First-principles data

crystal, symmetry, case, theory, remark, result
low quartz (SiO₂), -, "pair made of a substitutional hafnium impurity at the silicon site and interstitial potassium (Hf_Si–Kᵢ), charge +1", r²SCAN, -, Bader partial charge q on one oxygen atom lying 1.0 Å from the defect center -1.48 e; Bader partial charge q on one silicon atom lying 2.4 Å from the defect center 3.22 e; Bader partial charge q on one oxygen atom lying 2.7 Å from the defect center -1.43 e; Bader partial charge q on one oxygen atom lying 2.9 Å from the defect center -1.62 e; Bader partial charge q on one oxygen atom lying 3.0 Å from the defect center -1.63 e; ⟨q_Bader⟩ over 2 O atoms at 3.1 Å from the defect centre -1.62 e
TiN, Fm-3m, "ordered alloy with silicon at a site fraction x = 1/8 on the titanium sublattice, neutral Ti7SiN8 cell of symmetry Fm-3m, in tension along [100], other stresses relaxed", r²SCAN, not checked against measurements; earlier instabilities weren't tested; the pure host has one before its peak; the crystal gives way abruptly, ideal tensile strength (first maximum of the true stress) 33.6 GPa; critical engineering strain ε_c at peak tensile stress 13.8 %
stibnite Sb2S3, Pnma, "Ag on Sb's site, on the 4c site with 6 S neighbours at a mean 2.84 Å", r²SCAN+rVV10 with HSE06 band edges, a charge may not be stable, ZPL position for electron capture by a center of charge -1 1.22 eV
h-BN, P6₃/mmc, "pair made of a substitutional beryllium impurity at the boron site and a nitrogen-on-boron antisite (Be_B–N_B), at the measured lattice, charge 0, spin 1/2, about Cs symmetry, nucleus: N with 1 N at 1.34 Å, 1 B at 1.45 Å and 1 Be at 1.59 Å, 1.34 Å from the atom with the most spin", HSE06, -, isotropic hyperfine parameter A_iso of ¹⁴N 2.83 MHz; ¹⁴N dipolar HFCC A_dip (A∥ = A_iso + 2A_dip) 10.0 MHz; C_Q(¹⁴N) 5.34 MHz; EFG asymmetry parameter η 0.43; spin density integrated over the atom's Voronoi cell 0.174 electrons; PAW-sphere s spin population of the atom 0.003 electrons
SiH₃(NiPr₂) on aminated monoclinic HfO₂(001) bearing 3.8 nm⁻² bridging NH₂ and 3.8 nm⁻² bridging OH, -, "coverage 0.95 per nm², intact", ωB97M-V//r²SCAN+rVV10, "not checked against measurements; the surface is metastable, as it has a lower form", "adsorption energy, negative when adsorption is favourable -0.82 eV"
reaction AlH3(N(CH3)3)* → AlH3* + N(CH3)3* on Al/Ir-terminated IrAl(110) precovered with 2.9 CH2CHCH2 per nm², -, 1.02 nm² cell, harmonic transition-state theory on r²SCAN+rVV10//rev-vdW-DF2, "the same calculation in rev-vdW-DF2 missed its lab check on clean surfaces' barriers; the barrier may be far too high, as the path may not begin at the reactant's lowest pose; only an estimate, as no saddle converged; may be too fast, as any rise to the separated fragments isn't counted", "base-10 logarithm of the reaction probability per incident gas molecule at 300 °C, if not blocked by the layer 0.0"
WSe2, P63/mmc, "2H polytype, in tension along [10-10], other stresses relaxed", rev-vdW-DF2, not checked against measurements, critical engineering strain ε_c at peak tensile stress 27.5 %
S in place of one Al atom in the top plane of the Al-terminated NiAl(100) surface, -, -, RPBE on rescaled rev-vdW-DF2 geometries, "the same calculation in rev-vdW-DF2 missed its lab check on pure metals; the clean slab may be magnetic; metastable, as the impurity lies over 1 eV lower away from the site", ΔE for host + H₂S(g) → host with S replacing one Al + H₂(g) + Al(s) 0.56 eV
a-GaZnO (Ga:Zn = 1:5), -, "O atom (bonded to 2 Ga and 1 Zn; 2.66 Å from the defect) at interstitial H (charge -1; as H on metal; nearest metals Zn at 1.6 Å, Ga at 1.7 Å, Ga at 3.1 Å, Zn at 3.2 Å and Zn at 3.4 Å)", r²SCAN, "not checked against measurements; a learned potential made the glass; usually not the lowest form at this charge; without the cell's charged background, about 0.2 eV higher per unit of positive charge; with the core hole its sign may differ", "initial-state chemical shift of the O 1s binding energy from its mean in the defect-free film 0.03 eV; O 1s BE shift (initial state only, same atom, defective minus pristine) -0.27 eV"
layered hexagonal (held flat) AlN with Be on 4.17% of the cation sites and Sn on 4.17% of the cation sites, -, "stress-free, one quasi-random Al44Be2Sn2N48 cell", r²SCAN+rVV10, not checked against measurements, ΔE relative to wurtzite 245.2 meV per formula unit
a-InZnO (In:Zn = 2:1), -, "O atom (neighbours Zn at 1.91 Å (which has 4 O), Zn at 2.01 Å (4 O), In at 2.30 Å (6 O)), defect-free, quenched sample 5, 1 eV broadening, energy scale calibrated to ZnO's measured peak", LAK with a full core hole on r²SCAN geometries, such values missed their lab check; a learned potential made the glass, "O K-edge XANES onset energy at σ = 0.25 Mb 531.12 eV; E_centroid (O K-edge XAS, 528–548 eV) 537.86 eV; location of the 1st of 4 maxima in the O K-edge absorption cross-section 533.8 eV; O K-edge NEXAFS peak energy (2nd peak out of 4) 536.5 eV; O K-edge absorption peak energy (3rd of 4 peaks) 539.5 eV; position of the 4th of 4 absorption peaks at the O K edge 543.6 eV"
ZnInGaO₄, R3m, "substitutional niobium impurity at the gallium site (Nb_Ga), ordered model, charge +2, no free-carrier scattering, 1e20 defects/cm³", PBEsol (partly with r²SCAN force constants) + T-matrix and Boltzmann transport, "the same calculation in r2SCAN missed its lab check on dopants that give free carriers; the defect's scattering is probably a little low; the real, disordered material conducts heat much less well", avg. phonon-defect relaxation rate 1/τ_def (f = 3 THz) 42 ns⁻¹
rutile SnO₂, P4₂/mnm, "substitutional yttrium impurity at the tin site (Y_Sn), charge +1, spin 1, about C2v symmetry, nucleus: Sn with 6 O at 1.99 to 2.16 Å, 2.16 Å from the atom with the most spin, mean of 2 alike", PBEsol on HSE06 geometries, not a gapped ground state in this method, spin density integrated over the atom's Voronoi cell -0.007 electrons
wet-chemical oxidation of the Ge-Ge bond in the germanium model cluster Ge(GeH₃)₂(OH)-GeH₃ by aqueous H₂O₂ containing HCl, -, "3 further explicit waters, etchant at 1 mol/L, its parts already together, one-step oxidation", B3LYP-D4/C-PCM, this method missed its lab check; ωB97M-V's barriers for Ge and SiGe are far above those from measured etch rates, Gibbs free energy at 25 °C of the upper point relative to the lower point (points taken from the ωB97M-V barrier) 118.9 kJ mol⁻¹
α-Al₂O₃, -, "substitutional carbon impurity at the aluminum site (C_Al), net spin 1 μB at charge 0 and 0 μB at charge -1", HISS, it has rearranged away from the named sites, configuration coordinate displacement ΔQ for the 0/-1 transition 2.63 amu^½ Å; maximum atomic displacement between charge states 0 and -1 0.36 Å
gas-phase dissociative electron attachment e⁻ + B(NH2)(NHtBu)2 → B(NHtBu)2⁻ + NH2, -, -, PBE0-D3(BJ)//ωB97X-D3(BJ), not checked against measurements, "E_th (thermochemical, 0 K) 4.92 eV"